Computed values

- Sb2Te3, recoiling Te atom, tetradymite structure, bonded to 3 Sb, 140-atom cell at 0 K, at r2SCAN+rVV10's lattice, kicked about 3° off the line of one of its bonds, towards that neighbour, 3° from pointing at a bonded neighbour, 53° from the c axis, on a line that passes 0.2 Å from the Sb atom 3.0 Å ahead: r²SCAN molecular dynamics (remark: not checked against measurements; may depend on the cell's size, as an interstitial ended nearer an image of its vacancy; a replacement chain ran right across the periodic cell, so a large crystal's damage may differ; from the kinematics of one head-on collision with a free atom) minimum xenon ion kinetic energy to reach the recoil threshold for any stable defect 34.2 eV, electron beam energy threshold for any lasting displacement damage 1000 keV
- InGaZnO₄, PKA on the O sublattice, layered Ga/Zn-ordered structure (b < a < c), PKA bonded to 2 Ga and 2 Zn, 182-atom supercell at 0 K, recoil along [0.73 1 0.09], 38° from aiming at a bonded neighbour, passing 0.5 Å from the O atom 3.2 Å ahead: r²SCAN molecular dynamics (remark: this method missed its lab check in oxides; may be off, as a trajectory didn't conserve energy well; may depend on the k-points and the cell's size; from the kinematics of one head-on collision with a free atom) minimum xenon ion kinetic energy to reach the recoil threshold for any stable defect 38.7 eV, electron beam energy threshold for any lasting displacement damage 99.7 keV